crystal & symmetry & case & functional & volume per atom [Å³ per atom] \\
\hline
VW2NbS8 & Pmm2, orthorhombic & under biaxial strain of -1.5% in the (010) plane & PBE+D3(BJ) & 17.0 \\